Calculated properties

| crystal | space group | system | functional | remark | result |
|---|---|---|---|---|---|
| cubic Cu | Fm-3m | [1-12]-oriented step edge on the (110) face, unreconstructed monolayer-high step modeled by a (11 9 -1) vicinal slab with 10.3 Å terraces, at the Cu site having 8 neighbors within a radius of 3.03 Å | PBEsol | - | outward relaxation perpendicular to the vicinal surface relative to the bulk-terminated position -0.04 angstrom; average relative bond-length change Δd/d_bulk -1.1 %; centroid of the occupied d-projected DOS with respect to EF -2.47 eV |
| Ru | P63/mmc | step along [0001] on the (10-10) surface, unreconstructed, terrace ending in a close pair of planes, one layer high, from the vicinal (4-1-30) surface with terraces 9.4 Å wide, second lowest-energy edge termination in PBEsol, whose least coordinated atom is Ru with 5 neighbours, mean over the Ru atoms with 8 neighbours within 3.15 Å | PBEsol | - | outward relaxation perpendicular to the vicinal surface relative to the bulk-terminated position -0.11 angstrom; average relative bond-length change Δd/d_bulk -1.3 %; centroid of the occupied d-projected DOS with respect to EF -2.65 eV |
| cubic MgO | Fm-3m | (210) facet, topmost O site, optimized 1×1 slab, 15.9 Å thick, cut between layers with spacing d = 0.94 Å, Mg + O termination at both top and bottom | r2SCAN | - | z − z_bulk (z along the outward surface normal) 0.02 angstrom; in-plane displacement from the bulk position 0.16 angstrom; partial charge from Bader analysis -1.66 e; closest O-Mg contact 1.983 angstrom |
| cubic Al2MgO4 | Fd-3m | (311) facet, spinel structure, 14.6 Å slab, relaxed in the 1×1 cell, a cut that shares one atomic plane's atoms between the two sides, with O outermost on both sides, on one of the slab's two faces, for the outermost O atom | r2SCAN | may depend on the slab's thickness | lowest of the 2 distinct outward atomic displacements from the truncated-bulk position 0.00 angstrom; outward displacement from the bulk site (the higher of its 2 distinct values) 0.15 Å; lateral displacement from the bulk site (the lower of its 2 distinct values) 0.37 Å; lateral displacement from the bulk site (the higher of its 2 distinct values) 0.86 Å; Bader partial charge QB (min. of 2 distinct values) -1.65 e; q_Bader (higher of 2 distinct values) -1.60 e |
| cubic NbC | Fm-3m | (111) facet, C atom 2.46 Å below the topmost atom on the C-terminated side of a relaxed 15.5 Å thick (1×1) slab, other side Nb-terminated, cleaved between planes 1.29 Å apart | r2SCAN | - | z − z_bulk (z along the outward surface normal) -0.07 angstrom; in-plane displacement from the bulk position 0.00 angstrom; partial charge from Bader analysis -1.72 e; closest C-Nb contact 2.171 angstrom |
| RuAl | Pm-3m | step along [001] on the (110) surface, unreconstructed, one layer high, from the vicinal (320) surface with terraces 10.5 Å wide, second lowest-energy edge termination in PBEsol at midway chemical potentials, whose least coordinated atom is Ru with 8 neighbours, with 0.5 fewer Al atoms per period than the crystal and its terraces would have, for the Ru atom with 10 neighbours within 3.09 Å | PBEsol | - | outward relaxation perpendicular to the vicinal surface relative to the bulk-terminated position -0.02 angstrom; average relative bond-length change Δd/d_bulk 0.2 %; centroid of the occupied d-projected DOS with respect to EF -1.79 eV |
| trigonal SiO2 | P3121 | (0001) facet, α-quartz structure, 16.2 Å slab, relaxed in the 1×1 cell, cut between atomic planes 0.54 Å apart, with O outermost on both sides, for the outermost O atom | r2SCAN | may depend on the slab's thickness; the slab may have begun to change phase, so it may depend on the thickness | z − z_bulk (z along the outward surface normal) -0.98 angstrom; in-plane displacement from the bulk position 1.29 angstrom; partial charge from Bader analysis -1.62 e; closest O-Si contact 1.612 angstrom |
| hexagonal AlN | P63mc | (01-12) facet, wurtzite structure, 18.3 Å slab, relaxed in the 1×1 cell, a corrugated cut whose sides interlock by 0.61 Å, with N outermost on both sides, on one of the slab's two faces, for the N atom 1.67 Å below the outermost atom | r2SCAN | may depend on the slab's thickness | z − z_bulk (z along the outward surface normal) 0.06 angstrom; in-plane displacement from the bulk position 0.02 angstrom; partial charge from Bader analysis -2.43 e; closest N-Al contact 1.879 angstrom; local magnetic moment 0.03 Bohr magnetons |